Simulation summary

monoclinic Rb2PaF7 (C2/c) was studied in r²SCAN, where its ε_elec from r2SCAN equals 2.43.